With rev-vdW-DF2, we obtain for TaHBr4(a) → TaBr4(a) + H(a) on the Al-terminated (110) face of Al3Ta a Ta-H distance in the transition state (breaking bond) of 2.44 Å, a magnitude of the transition state's imaginary frequency (rigid slab) of 585 cm-1, a net Bader charge on the adsorbate in the transition state of -2.26 e and a zero-point correction to the forward barrier of -0.05 eV.